Simulation summary

ZnSiP (C2/m), at 600 K; r2SCAN; a-axis phonon thermal conductivity κph: 7.5 W m⁻¹ K⁻¹; lattice thermal conductivity along the b axis: 8.8 W m⁻¹ K⁻¹; lattice thermal conductivity along the c axis: 1.9 W m⁻¹ K⁻¹
PtRu2O6 (P-3m1); r2SCAN; root-mean-square displacement of Pt along one axis at 298 K: 0.048 Å; root-mean-square displacement of Ru along one axis at 298 K: 0.051 Å; root-mean-square displacement of O along one axis at 298 K: 0.068 Å
GePdS2Se (C2/m, No. 12), conduction electrons; HSE06+SOC; Seebeck coefficient (1e+18 cm⁻³ doping, 900 K): -668 uV/K; Seebeck coefficient (1e+19 cm⁻³ doping, 900 K): -471 uV/K; Seebeck coefficient (1e+20 cm⁻³ doping, 900 K): -282 uV/K; Seebeck coefficient (1e+21 cm⁻³ doping, 900 K): -133 uV/K
h-BN (P63/mmc), electrons; r2SCAN+SOC; Seebeck coefficient (1e+18 cm⁻³ doping, 900 K): -632 uV/K; Seebeck coefficient (1e+19 cm⁻³ doping, 900 K): -435 uV/K; Seebeck coefficient (1e+20 cm⁻³ doping, 900 K): -244 uV/K; Seebeck coefficient (1e+21 cm⁻³ doping, 900 K): -100 uV/K
IN3Rb2 (P4/mbm, No. 127), conduction electrons; r2SCAN+SOC; maximum PF/τ at 300 K: 5.7 ×10¹⁰ W/(m K² s); maximum PF/τ at 600 K: 16 ×10¹⁰ W/(m K² s); maximum PF/τ at 900 K: 25 ×10¹⁰ W/(m K² s)
Bi2Ge2Te5 (R3m, No. 160); r2SCAN+rVV10; computed energy band gap: 0.37 eV
vacancy-ordered double perovskite Cl6Cs2Te (Fm-3m, No. 225), conduction electrons; HSE06+SOC; Seebeck coefficient (1e+18 cm⁻³ doping, 300 K): -584 uV/K; Seebeck coefficient (1e+19 cm⁻³ doping, 300 K): -387 uV/K; Seebeck coefficient (1e+20 cm⁻³ doping, 300 K): -201 uV/K; Seebeck coefficient (1e+21 cm⁻³ doping, 300 K): -65 uV/K
C20H12FeN8Pd (P-1, No. 2), holes; r2SCAN+SOC; Seebeck coefficient (1e+18 cm⁻³ doping, 900 K): 792 uV/K; Seebeck coefficient (1e+19 cm⁻³ doping, 900 K): 594 uV/K; Seebeck coefficient (1e+20 cm⁻³ doping, 900 K): 396 uV/K; Seebeck coefficient (1e+21 cm⁻³ doping, 900 K): 200 uV/K
Ni3S2 (R32); r2SCAN; heat of formation: -0.43 eV/atom [experiment: formation enthalpy -51.6 kcal/mol, or -0.448 eV/atom (298 K)]
Ca2ZrIr3 (P63/mmc); r2SCAN; phonon energy at 50% accumulation of the 77 K electrical resistivity: 6.9 meV
FO3TaZn (P-1, No. 2), holes; r2SCAN+SOC; Seebeck coefficient (1e+18 cm⁻³ doping, 300 K): 689 uV/K; Seebeck coefficient (1e+19 cm⁻³ doping, 300 K): 491 uV/K; Seebeck coefficient (1e+20 cm⁻³ doping, 300 K): 298 uV/K; Seebeck coefficient (1e+21 cm⁻³ doping, 300 K): 132 uV/K
weberite-type La3NbO7 (Pnma, No. 62), holes; r2SCAN+SOC; Seebeck coefficient (1e+18 cm⁻³ doping, 300 K): 650 uV/K; Seebeck coefficient (1e+19 cm⁻³ doping, 300 K): 452 uV/K; Seebeck coefficient (1e+20 cm⁻³ doping, 300 K): 257 uV/K; Seebeck coefficient (1e+21 cm⁻³ doping, 300 K): 86 uV/K